r2SCAN+rVV10 with HSE06 band edges gives a rhodium(111)/magnesium silicide (111) stack (remark: this method failed a lab check: a barrier's change between two metals on one substrate) a Schottky barrier to the conduction band of 0.08 eV and a Schottky barrier to the valence band of 0.45 eV.
r²SCAN predicts that interstitial H at the interface between SiO2 and Si(001), modelled as abrupt (1.69×10¹⁴ per cm²) (remark: another sort of site lies lower; a nearly equal site gives another shift; an idealized interface; this method failed its lab check) has an energy change on moving the impurity from bulk silicon to the interface of -0.09 eV and an upward shift of the SiO2 band edges relative to silicon caused by the dopant of -0.13 eV.
r2SCAN+rVV10 predicts that tin monoxide (001) on tungsten disulfide (0001) has a work of separation W_sep of 0.27 J/m^2, a shortest distance across the interface of 3.69 Å and an interfacial dipole energy of -0.13 eV.
r2SCAN+rVV10 gives trigonal lanthanum oxide (0001) on Ag2BaS2(0001) a work of separation W_sep of 0.57 J/m^2, a shortest distance across the interface of 2.51 Å and an interfacial dipole energy of -0.48 eV.
r²SCAN gives As_Ge substitutional impurity at the NiGe(001)∥Ge(001) interface (1.03×10¹⁴ per cm²) (remark: the contact is strongly strained; an idealized interface; this method failed its lab check) a substitutional impurity energy in the bulk of the germanium, referenced to the principal interfacial site of 1.01 eV, a relative energy (Ge site in the 7th atomic layer of Ge vs. main interface site) of 0.79 eV, an energy change on moving the impurity from the main interface site to a substitutional site in the third atomic layer of Ge of 0.32 eV, an energy at the substitutional site in the second Ge atomic layer relative to the main interface site of 0.13 eV, an energy on the substitutional site in the first atomic layer of Ge relative to the main interface site of 0.00 eV and a relative energy (Ge site in bulk-like NiGe vs. main interface site) of 0.51 eV.
r²SCAN gives the aluminum phosphide (110)–zirconium interface an interface energy of -0.90 J/m^2.
r2SCAN with HSE06 band edges predicts that largely disordered W3Y on amorphous HfO2 (remark: a learned potential made the glass; doubtful) has a Schottky barrier to the valence band of 4.333 eV.
r²SCAN predicts that BaSi6 on AlN(000-1) has an interface energy of 1.27 J/m^2.
r2SCAN+rVV10 with HSE06 band edges predicts that P3121 Te(10-10) on Pca21 HfO2(110) has a valence band lineup (Te measured from HfO2) of 2.67 eV and a conduction band lineup (Te measured from HfO2) of -2.96 eV.
HSE06 predicts that oxygen on an interstitial interface site of a NiSi(001) film on Si(001) (1.12×10¹⁴ per cm²) (remark: another sort of site lies lower; an idealized interface; the same calculation in r2SCAN failed its lab check) has a barrier height for electrons (Φ_B,n) of 0.90 eV and a p-type SBH of 0.25 eV.
r2SCAN+rVV10 with HSE06 band edges gives a tantalum carbide (100)/perovskite calcium stannate (001) stack (remark: this method failed a lab check: a barrier's change between two metals on one substrate) a Schottky barrier to the conduction band of 0.70 eV and a Schottky barrier to the valence band of 3.51 eV.
r2SCAN+rVV10 with HSE06 band edges predicts that barium metasilicate (001) covered by InSbS3(001) has a valence band lineup (InSbS3 measured from BaSiO3) of 1.25 eV and a conduction band lineup (InSbS3 measured from BaSiO3) of -3.06 eV.
r2SCAN+rVV10 predicts that hafnium tritelluride (001) on cobalt aluminide (110) has a work of separation W_sep of 1.65 J/m^2, a shortest distance across the interface of 2.52 Å and a work function of HfTe3 minus that of CoAl of -0.19 eV.
r2SCAN+rVV10 with HSE06 band edges gives I4/mmm TiAl3(101) on Cmcm CaSO4(001) (remark: this method failed a lab check: a barrier's change between two metals on one substrate) a Schottky barrier to the conduction band of 2.53 eV and a Schottky barrier to the valence band of 5.69 eV.
r2SCAN+rVV10 predicts that Hf3Te2(001) on fcc cobalt(100) has a work of separation W_sep of 1.10 J/m^2, a shortest distance across the interface of 2.67 Å and a work function of Hf3Te2 minus that of Co of -0.47 eV.
r2SCAN+rVV10 predicts that chromium tetraboride (001) on zinc monoarsenide (001) (remark: this method failed a lab check: work of separation) has a work of separation W_sep of 1.85 J/m^2.
r2SCAN+rVV10 gives scandium antimonide (100) on chromium nitride (100) a shortest distance across the interface of 2.27 Å and an interfacial dipole energy of 0.47 eV.
r2SCAN+rVV10 predicts that magnesium orthogermanate (111) on InGaO3(0001) has a work of separation W_sep of 2.66 J/m^2, a shortest distance across the interface of 1.81 Å and an interfacial dipole energy of 2.58 eV.
r2SCAN+rVV10 with HSE06 band edges gives P-421m BaTe3(001) on P-3m1 La2O2Se(01-11) a valence band lineup (BaTe3 measured from La2O2Se) of -0.38 eV and a conduction band lineup (BaTe3 measured from La2O2Se) of -2.25 eV.
r²SCAN predicts that Be on Si(001) has an interface energy of 1.56 J/m^2.
r2SCAN+rVV10 with HSE06 band edges predicts that the gold(111)–indium oxide (01−12) (corundum structure) interface has a Schottky barrier to the conduction band of 0.38 eV.
r2SCAN+rVV10 predicts that the niobium(110)–Sr-terminated strontium stannate (010) (orthorhombic perovskite structure) interface (remark: this method failed its lab check) has a work of separation W_sep of 1.25 J/m^2, a W_ad (capped at 2γ_metal) of 1.25 J/m^2 and a Young's contact angle of 120 deg.
r2SCAN with HSE06 band edges predicts that the silicon(110)–Sc5Si3 interface, with F segregated at the interface (remark: this method failed its lab check) has a Schottky barrier to the conduction band of 0.20 eV and a Schottky barrier to the valence band of 0.92 eV.
HSE06+SOC gives Ge/Cd0.25Mg0.75S on Ge(110) (remark: this method failed a lab check: barrier for electrons) a conduction band lineup (Cd0.25Mg0.75S measured from Ge) of 0.112 eV.
r2SCAN+rVV10 gives P63/mmc BN(0001) on monolayer WSe2 (remark: this method missed its lab check) an out-of-plane high-frequency dielectric constant of the film of 2.74.
r²SCAN predicts that La in place of Ti at the interface of Ti3SiC2(0001) on 4H-SiC(0001) (3.05×10¹⁴ per cm²) (remark: the cell has a built-in field; a lone dopant may differ; an idealized interface; this method failed its lab check on Si and Ge) has a barrier height for electrons (Φ_B,n) of 1.55 eV and a p-type SBH of 1.05 eV.
r²SCAN gives the largely disordered Zr3Ni/a-Al2O3 interface, with 7 interfacial O atoms per nm² (remark: a learned potential made the glass) a vacuum work function of the electrode cleaved from the insulator of 3.624 eV.
r2SCAN+rVV10 with HSE06 band edges gives a trinickel phosphide (110)/zinc orthostannate (001) [spinel (100)] stack (remark: this method failed a lab check: a barrier's change between two metals on one substrate) a Schottky barrier to the conduction band of 0.41 eV and a Schottky barrier to the valence band of 2.41 eV.
r2SCAN+rVV10 with HSE06 band edges gives 1L bismuth oxychloride supported on Ta2Se (remark: this method failed a lab check: a barrier's change between two contacts, against spectra) a Schottky barrier to the valence band of 3.798 eV.
HSE06 gives AlGaAs2(100) [zincblende (110)] covered by silicon(110), fit 2 (remark: not checked against measurements) a valence band lineup (Si measured from AlGaAs2) of 0.08 eV and a conduction band lineup (Si measured from AlGaAs2) of -0.55 eV.
r2SCAN+rVV10 gives lanthanum monotelluride (100) on MgPSe3(0001) a shortest distance across the interface of 2.85 Å and an interfacial dipole energy of -1.60 eV.
a dielectric-dependent hybrid+SOC gives KTa0.25Nb0.75O3/Ba0.5Sr0.5Sn0.25Ti0.75O3, pseudomorphic on Ba0.5Sr0.5Sn0.25Ti0.75O3(001) a valence band lineup (KTa0.25Nb0.75O3 measured from Ba0.5Sr0.5Sn0.25Ti0.75O3) of -0.002 eV, a theoretical E_g(KTa0.25Nb0.75O3) of 3.036 eV and a theoretical E_g(Ba0.5Sr0.5Sn0.25Ti0.75O3) of 3.589 eV.